{"compound": "Mo at the Σ5 (001) twist grain boundary in fcc Ir", "system": "1.35 solute atoms per nm²", "method": "DFT (r2SCAN)", "remark": "this method missed its lab check", "segregation energy from its most stable site in bulk Ir (negative if bound) (most stable site) [eV]": -0.19}